Calculated properties

According to hybrid DFT (HSE06), a neutral Zn-on-Cu antisite (site 1 of 3) in Sc3Cu2Zn in P-3m1 (36-atom cell) has a near-Fermi-level density of states (DOS, window half-width ≈ 0.4 eV) of 0.548 states/eV per atom.
According to MS-PBEl, CaAg4P2 in Cmmm has a near-Fermi-level density of states (DOS, window half-width ≈ 0.4 eV) of 0.253 states/eV per atom.
At the DFT-PBEsol level, HfTiN2 in I41/amd shows a near-Fermi-level density of states (DOS, window half-width ≈ 0.4 eV) of 0.388 states/eV per atom.
According to hybrid DFT (HSE06), substitutional Fe on the Ir site in Ge4 Ir1 in P3_121, trigonal (1 of 6 replaced) has a near-Fermi-level density of states (DOS, window half-width ≈ 0.4 eV) of 0.172 states/eV per atom.
At the HISS level, a neutral O vacancy in CaRh3O4 in Pm-3n (32-atom cell) (remark: doubtful: the average over energy may be far from the value at the Fermi level itself, and can even change the other way) shows a near-Fermi-level density of states (DOS, window half-width ≈ 0.4 eV) of 0.411 states/eV per atom.
At the DFT (r2SCAN) level, a neutral Fe-on-Nb antisite (next to 4 Fe and 4 Mn) in Nb4Mn3Fe in Pmmm (32-atom cell) shows a near-Fermi-level density of states (DOS, window half-width ≈ 0.4 eV) of 0.532 states/eV per atom, an electron spin polarization in an energy window around EF of 16.83 %, a net spin magnetic moment per cell of 7.93 μB and a largest atomic spin magnetic moment of 3.168 μB.
According to WC, Hf2 Ni1 Si3 in Fmmm, orthorhombic has a near-Fermi-level density of states (DOS, window half-width ≈ 0.4 eV) of 0.263 states/eV per atom.
At the hybrid DFT (HSE06) level, a neutral In-on-Sr antisite in SrAgIn2 in Cmcm (32-atom cell) shows a near-Fermi-level density of states (DOS, window half-width ≈ 0.4 eV) of 0.331 states/eV per atom.